| Formula | Symmetry | Functional | Theoretical smallest direct gap [eV] |
|---|---|---|---|
| tetragonal AgI4Li2Na | I-42m | DFT (LDA) | 3.136 |